DFT results

- SrCo2O3 in Cmmm: GGA-PBEsol volume 13 Å³/atom
- Mg2ZnAl6 in C2/m: GGA-PBEsol volume 18 Å³/atom